At the HSE06-D3(BJ)//r2SCAN+rVV10 level, the reaction Ga* + 3 F* + H(Me2amd)(g) → Ga vacancy + GaF2(Me2amd)(g) + HF(g) (Me2amd = N,N'-dimethylacetamidinate) at a top Ga atom (originally bonded to 3 F and 2 O) on surface-fluorinated β-Ga2O3(010), 11.6 F nm⁻² (1.37 nm² surface cell) (remark: r2SCAN+rVV10 missed its lab check on which materials etch; the surface is metastable, as it has a lower form) shows an overall ΔE per removed atom of 3.58 eV. At the ωB97X-D3(BJ) level, the gas-phase reaction Si(CH3)3(OCH3) + SiH(NH2)3 → SiH(CH3)3 + Si(NH2)3(OCH3) (second reactant: a molecular model of a hydride on nitride; surface modeled: silicon nitride) shows a ΔS_r(T = 298 K, P = 1 bar) of -4.7 J/(mol K) and a zero-point energy correction to the reaction enthalpy of 0.4 kJ/mol. At the PBEsol level, pseudomorphic rhenium on osmium (0001) (remark: the same calculation in r2SCAN+rVV10 missed its lab check on wetting) shows a formation energy per atom of monolayer 1 relative to the unstrained bulk metal (negative = wetting) of -0.13 eV, a ΔE_f (ML 2) per atom vs. unstrained bulk metal of -0.05 eV, a ΔE_f (ML 3) per atom vs. unstrained bulk metal of -0.06 eV, a change in surface free energy from the first ML at 0 K, with the metal chemical potential set to the bulk metal of -0.32 J/m², a monolayer binding energy per adatom, relative to atoms in vacuum, for the first ML (> 0 if bound) of 8.91 eV and an E_buried − E_overlayer per film atom, for the first monolayer under the top substrate layer of -0.25 eV. According to HSE06 on r2SCAN geometries, an O atom (bonded to 1 In, 1 Ga and 1 Zn; 2.48 Å from the defect) at an O vacancy holding one H (charge -1; as H on metal; the missing O was bonded to 2 In and 2 Ga; nearest metals Ga at 2.1 Å, In at 2.4 Å, Ga at 2.4 Å, In at 2.8 Å and In at 3.2 Å) in amorphous InGaZnO4 generated with a cooling rate of 270 K/ps (remark: such values missed their lab check; a learned potential made the glass; it may ionize in a larger cell; metals trap two of the electrons, and in HSE06 such forms are almost never as stable as charge +1; includes a lasting rearrangement of the glass) has a ¹⁷O quadrupole coupling constant (C_Q) of 5.17 MHz. According to PBEsol, C at the Rh/β-Si3N4 coincidence phase boundary, (111) plane of Rh against (0001) plane of β-Si3N4 (areal solute density 1/1.56 nm⁻², commensurate 25:3 surface cells, θ = 30°, ε(Si3N4) = 2%, 2%) (remark: not checked against measurements; an idealized interface, with no sites tried inside the Si3N4) has a minimum segregation energy over all sites, relative to an interstitial site in bulk Rh (negative if bound) of -0.85 eV. According to transition-state theory on r2SCAN+rVV10 (no better than guessing on published processes), the initial uptake of tetrakis(ethylmethylamido)hafnium after the inhibitor aniline (100 Pa; a layer with a one-molecule gap in each cell wherever it stays) on bare W(110) vs. amorphous Si3N4, NH2 and NH densities 4.3 and 4.3 nm⁻² (partial pressure of the precursor: 10 Pa) (remark: this method missed its lab check on sticking probabilities; first steps on ideal surfaces, not a film's selectivity; one patch of a glass that a learned potential made; the slab has a lower form; this approach missed its lab check on selectivity; uptake on W(110) may be too high) has a log10[uptake rate on W(110) / uptake rate on Si3N4] at 150 °C of 0.3, a log10[uptake rate on W(110) / uptake rate on Si3N4] at 250 °C of 1.7 and a log10[uptake rate on W(110) / uptake rate on Si3N4] at 350 °C of 2.8. According to optB88-vdW//rev-vdW-DF2, the reaction CH3N(CH3)CHCH(CH3)O* → CH3CHCHN(CH3)CH3* + O* on Ni/Si-terminated NiSi(111) (remark: not checked against measurements) has a ΔE of reaction with adsorbates at infinite separation of -1.02 eV. At the scalar-relativistic ωB97M-V level, a free pair of neutral silver and tellurium atoms (lowest electronic state found, relative to the separated-atom limit) (remark: not checked against measurements) shows a pair interaction energy at an interatomic distance of 0.35 Å of 9130.2 eV, a pair interaction energy at an interatomic distance of 0.4 Å of 6332.6 eV, a pair interaction energy at an interatomic distance of 0.45 Å of 4595.6 eV, a pair interaction energy at an interatomic distance of 0.5 Å of 3421.6 eV, a pair interaction energy at an interatomic distance of 0.6 Å of 1945.9 eV and a pair interaction energy at an interatomic distance of 0.7 Å of 1125.6 eV. At the r2SCAN ΔSCF level, an O atom (neighbours Ga at 1.88 Å (which has 4 O), Zn at 1.96 Å (3 O), Zn at 2.06 Å (4 O), Zn at 2.17 Å (4 O); 2.98 Å from the defect) at an O vacancy holding one H (charge -1; as H on metal; the missing O was bonded to 1 In, 1 Ga and 2 Zn; nearest metals Zn at 2.0 Å, Ga at 2.0 Å, In at 2.1 Å, Zn at 2.3 Å and Zn at 3.4 Å) in amorphous In-Ga-Zn oxide (In:Ga:Zn = 1:1:2) (remark: not checked against measurements; a learned potential made the glass; it may ionize in a larger cell; metals trap two of the electrons, and in HSE06 such forms are almost never as stable as charge +1; without the cell's charged background, about 0.2 eV higher per unit of positive charge) shows an oxygen 1s core-level binding energy minus its mean value in the film without defects of 0.68 eV. At the B2GP-PLYP-D3(BJ)//ωB97X-D3(BJ) level, the gas-phase dissociative ionization e⁻ + IrCp(CO)(NCMe) → IrCp(CO) + MeCN⁺ + 2 e⁻ (NCMe: acetonitrile) (remark: not checked against measurements; a ground state's spin is unsure) shows a 0 K thermochemical limit for the reaction of 13.98 eV. At the PBEsol level, a cluster of 2 ruthenium atoms on a (0001)-oriented 4H-SiC substrate passivated with one H per uppermost Si atom (putative global minimum, including any reaction with the surface) (remark: the same calculation in r2SCAN+rVV10 missed its lab check; it reacts with the surface, and a lower structure may well be missing) shows an energy gain per atom on clustering of isolated adatoms (positive if clustering is favourable) of 1.41 eV, an energy per atom relative to the bulk metal of 2.17 eV and an E_b/n relative to isolated gas-phase atoms (positive = bound) of 5.60 eV. At the LAK with a full core hole on r2SCAN geometries level, an O atom (neighbours Ga at 1.83 Å (which has 4 O), Zn at 1.92 Å (4 O), In at 2.17 Å (5 O), In at 2.63 Å (6 O); 2.9 Å from the defect) at an O vacancy (charge +2; the missing O was bonded to 2 In and 1 Ga; nearest metals In at 2.3 Å, Ga at 2.4 Å, In at 2.4 Å, In at 2.7 Å and Ga at 3.5 Å) in amorphous InGaZnO_x (In/Ga/Zn molar ratio 2/1/1) (1 eV broadening applied, energy calibrant: measured ZnO peak) (remark: not checked against measurements; a learned potential made the glass; includes a lasting rearrangement of the glass) shows an oxygen K-edge photoabsorption cross section at peak 1 of 3 of 0.90 Mb, a maximum cross-section σ_max of O K-edge absorption peak 2 of 3 of 0.91 Mb and an O K-edge absorption cross section at the 3rd of 3 peaks of 0.51 Mb.